{"formula": "SiH3SiH2SiH2 on Si-terminated C54 TiSi2(111) with 10.3 preadsorbed Cl atoms per nm²", "case": "supercell area of 1.36 nm²", "xc": "RPBE//rev-vdW-DF2", "remark": "the same calculation in rev-vdW-DF2 missed its lab check on clean surfaces; the surface itself rearranges; the layer rearranges into a lower form than its reference; the layer has a lower arrangement that the search missed; may include a further rebuilding of the surface", "formation energy ΔE_f with respect to gaseous SiH4 and H2 [eV]": 1.60, "change in adsorbate binding energy from the clean surface (positive = weakened, negative = strengthened) [eV]": 1.17}
{"formula": "self-trapped holes (a peroxide at charge +2) in amorphous Ga2O3", "case": "mean over sites at the top of the valence band, Fermi level at the conduction band minimum, against the perfect film", "xc": "HSE06 hybrid DFT", "remark": "a learned potential made the glass; not checked against measurements, and a related check on crystals missed", "E_form, charge state +2 [eV]": 4.85}
{"formula": "Ti(cyclo[CCHCHCHCH])Cl3 adsorbed on Si/Ti-terminated Ti5Si3(0001)", "xc": "optB88-vdW//rev-vdW-DF2", "remark": "the same calculation in rev-vdW-DF2 missed its lab check; a bond is so stretched that an adsorbate may be little more than its pieces; its magnetic state may differ from rev-vdW-DF2's; the program warned about an electronic state", "formation energy relative to Ti(s), CH4(g), HCl(g) and H2(g) [eV]": -2.44}
{"formula": "interstitial oxygen in amorphous InGaZnO4 quenched at 270 K/ps", "case": "at a site where it rests at charge 0 as a peroxide ion, with O bonded to Ga at 1.98 Å, Ga at 2.12 Å, and O bonded to In at 2.09 Å, In at 2.22 Å, Fermi level at the conduction band minimum, against ½O2", "xc": "HSE06 (relaxed in HSE06)", "remark": "a learned potential made the glass; not checked against measurements, and a related check on crystals missed; one site in one model; a lower form of another sort isn't counted", "E_form, charge state -1 [eV]": 0.09}
{"formula": "CNH2 adsorbed on Rh(111)", "xc": "rev-vdW-DF2", "remark": "this method missed its lab check", "formation energy relative to CH4(g), NH3(g) and H2(g) [eV]": 0.58}
{"formula": "NiSi(111) slab, Ni/Si-terminated, with adsorbed atomic C", "xc": "RPBE//rev-vdW-DF2", "remark": "the same calculation in rev-vdW-DF2 missed its lab check; the surface itself rearranges", "formation energy ΔE_f with respect to gaseous CH4 and H2 [eV]": 2.26}
{"formula": "atomically adsorbed ruthenium on CH3-covered RuAl(100) (Al-terminated, initial CH3 coverage 5.6/nm²)", "case": "supercell area of 1.07 nm²", "xc": "RPBE//rev-vdW-DF2", "remark": "the same calculation in rev-vdW-DF2 missed its lab check on clean surfaces", "ΔE_f (reference: Ru(s)) [eV]": 1.14, "change in adsorbate binding energy from the clean surface (positive = weakened, negative = strengthened) [eV]": 0.03}
{"formula": "CH3C(O)N(ads) on Cu(111)", "xc": "optB88-vdW//rev-vdW-DF2", "remark": "the same calculation in rev-vdW-DF2 missed its lab check", "formation energy ΔE_f with respect to gaseous CH4, NH3, H2O and H2 [eV]": 2.59}
{"formula": "interstitial O2 molecule in a-InGaZnO of composition In:Ga:Zn = 1:2:1", "case": "adjacent to a void, where the charge 0 state is a triplet O2 molecule with no metal bound to either O, Fermi energy at the conduction band edge, relative to gaseous O2", "xc": "HISS", "remark": "a learned potential made the glass; not checked against measurements, and a related check on crystals missed; without dispersion; one site in one model", "E_form, charge state 0 [eV]": 0.97, "E_form, charge state -1 [eV]": -0.22, "E_form, charge state -2 [eV]": -0.98}
{"formula": "O vacancy near the SiO2/Si0.5Ge0.5(001) interface, with Si0.5Ge0.5 strained to Si", "case": "2.7 Å deep in amorphous SiO2 from interface 1, site coordinated to 2 Si, E_F = 0 measured from the Si0.5Ge0.5 VBM, molecular O2 reference", "xc": "HSE06 hybrid DFT", "remark": "one site in one model; not checked against measurements", "E_form(q = +1) [eV]": 8.59, "E_form(q = 0) [eV]": 5.45}
{"formula": "CHCHCHCH adsorbed on Al-terminated θ-CuAl2(001)", "xc": "rev-vdW-DF2", "remark": "this method missed its lab check", "formation energy ΔE_f with respect to gaseous CH4 and H2 [eV]": 4.27}
{"formula": "Ni(iPr-dad) adsorbed on Al/Ni-terminated NiAl(110)", "case": "iPr-dad: 1,4-diisopropyl-1,4-diazabutadiene", "xc": "optB88-vdW//rev-vdW-DF2", "remark": "the same calculation in rev-vdW-DF2 missed its lab check", "formation energy relative to Ni(s), CH4(g), NH3(g) and H2(g) [eV]": 6.59}
{"formula": "CH3CH(CH)NC(CH3)O(ads) on Co(0001)", "xc": "RPBE//rev-vdW-DF2", "remark": "the same calculation in rev-vdW-DF2 missed its lab check", "formation energy ΔE_f with respect to gaseous CH4, NH3, H2O and H2 [eV]": 6.70}
{"formula": "interstitial H near the interface of Al2O3 on Si(001)", "case": "0.2 Å into the Si from interface 2, the lower (001) face of Si against Al2O3, bonded to 1 O at charge +1, bonded to 1 Si at charge -1, Fermi level at the VBM of Si, against H2 molecules", "xc": "HSE06 hybrid DFT", "remark": "one site in one model; not checked against measurements", "E_form(q = +1) [eV]": 0.27, "E_form(q = 0) [eV]": 1.22, "E_form(q = -1) [eV]": 1.60}
{"formula": "fluorine incorporated in place of oxygen in an amorphous In-Ga-O network (In-to-Ga ratio of 3 to 1)", "case": "where the host O had bonds of 1.95 Å to Ga and 2.14, 2.26 and 2.45 Å to In, Fermi level at the bottom of the conduction band, with respect to 1/2 F2 and 1/2 O2", "xc": "r2SCAN meta-GGA", "remark": "a learned potential made the glass; not checked against measurements; one site in one model; in a larger cell the conduction band may take its electrons; includes a lasting rearrangement of the glass", "E_form, charge state -1 [eV]": 2.34}
{"formula": "V_O near the interface of m-HfO2 (001) over amorphous SiO2", "case": "0.7 Å into the monoclinic HfO2 from interface 1, at a site bonded to 2 Hf, Fermi level at the VBM of monoclinic HfO2, against O2 molecules", "xc": "r2SCAN meta-GGA", "remark": "one site in one model; not checked against measurements", "E_form(q = +2) [eV]": -0.48, "E_form(q = +1) [eV]": 2.65, "E_form(q = 0) [eV]": 6.45}